Li₃NbO₄ (trilithium niobate) (I4̄2m) was studied in RPA@r²SCAN (remark: doubtful: it includes the strain energy of another functional's geometry), where its E_form equals -2.54 eV/atom.